DFT results

formula, space group, system, method, remark, result
tetragonal AgSr8(100) surface, #139, slab thickness = 20.5 Å, optB88-vdW, -, work function φ 2.59 eV
rhombohedral CuGaO6Sn2, #146, "Pb-on-Ga substitution, site fraction 1/4", LDA, -, electronic density of states near the Fermi level (within about 0.4 eV) 0.629 states/eV per atom
Zr4Sn2CN, P-3m1, "(11-20) surface, 8.3 Å film", PET-OMAD-S (machine-learned potential), -, surface energy 1.88 J m-2
orthorhombic BaBr3Rb(100) surface, #59, slab thickness = 4.9 Å, r2SCAN, -, surface energy 0.22 J m-2
cubic NiPt7, #225, "Ag-on-Ni substitution, site fraction 1/4", PBEsol+DMFT, -, largest long-lived d-shell local moment in the paramagnetic state 0.801 Bohr magnetons; largest instantaneous d-shell magnetic moment 1.044 Bohr magnetons
monoclinic As2B5N3, #8, "Si-on-As substitution (site 1 of 2), site fraction 1/6", PET-OMat-S (machine-learned potential), -, substitution energy E_sub -0.86 eV
LaPtAlSi2, I4mm, "(100) surface, 6.5 Å film", HSE06, doubtful: it includes the strain energy of another functional's geometry, surface energy 1.14 J m-2
NiSTe, -, "neutral S vacancy defect in a sheet, 36-atom host supercell", r2SCAN+rVV10, doubtful, work function φ 4.50 eV
trigonal Pt4S10Ti, #164, "neutral Pt vacancy defect (site 1 of 2), 45-atom host supercell", rVV10, -, electronic density of states near the Fermi level (within about 0.4 eV) 0.363 states/eV per atom
orthorhombic Mo2NbSe8Ti, #25, "Cl-on-Se substitution (next to 1 Mo and 2 Ti), site fraction 1/16", r2SCAN, -, electronic density of states near the Fermi level (within about 0.4 eV) 0.498 states/eV per atom
monoclinic CsF2Tl(010) surface, #12, slab thickness = 8.3 Å, r2SCAN, -, electron affinity 1.01 eV
BaScAuSe3, P21/m, "(010) surface, 4.1 Å film", PBEsol, -, VBM depth below vacuum 5.27 eV
tetragonal AgZr4(110) surface, #87, slab thickness = 10.0 Å, PBEsol, -, electronic density of states near the Fermi level (within about 0.2 eV) 1.454 states/eV per atom
tetragonal Ga2LaPd5Y, #123, "Pb-on-Ga substitution, site fraction 1/8", PBEsol, -, electronic density of states near the Fermi level (within about 0.4 eV) 0.490 states/eV per atom
monoclinic Be2CsI5, #5, "Te-on-I substitution (site 1 of 3), site fraction 1/20", RS-DDH, -, calculated largest energy gap near the Fermi level 3.275 eV; calculated energy gap between occupied and unoccupied states 2.441 eV; total spin magnetic moment of the cell 1 Bohr magnetons; maximum local spin moment 0.378 Bohr magnetons
rhombohedral Ca2LaN2(11-20) surface, #166, slab thickness = 3.7 Å, r2SCAN+SOC, -, surface energy 0.62 J m-2
cubic AlCoIrTi, #216, "Pt-on-Ir substitution, site fraction 1/8", PBEsol+DMFT, -, largest long-lived d-shell local moment in the paramagnetic state 0.794 Bohr magnetons; largest instantaneous d-shell magnetic moment 1.549 Bohr magnetons
rhombohedral BiCl6InK2, #146, "neutral K vacancy defect (site 2 of 2), 30-atom host supercell", PBEsol, "doubtful: the moment doesn't fit the electron count, so bands are partly filled on this k-mesh", total spin magnetic moment of the cell 0.556 Bohr magnetons; maximum local spin moment 0.162 Bohr magnetons
cubic Al16Ru7Ti6, #225, "neutral Ru vacancy defect (site 1 of 2), 29-atom host supercell", PBEsol+DMFT, -, largest long-lived d-shell local moment in the paramagnetic state 0.341 Bohr magnetons; largest instantaneous d-shell magnetic moment 1.662 Bohr magnetons
rhombohedral AuH2Li(11-20) surface, #166, slab thickness = 11.0 Å, r2SCAN+D3(BJ)-ATM, -, surface energy 0.54 J m-2
Zr5TiSi4, P4/m, -, r2SCAN, -, E_f -0.91 eV/atom
Ni4GeSi3, Pmn21, "(010) surface, 10.4 Å film", LDA, -, work function φ 4.96 eV
cubic Co11Si5, #221, -, r2SCAN, doubtful, E_f -0.30 eV/atom
orthorhombic ordered Cd0.5Zn0.5Te, #26, -, HSE06, -, calculated direct band gap 1.766 eV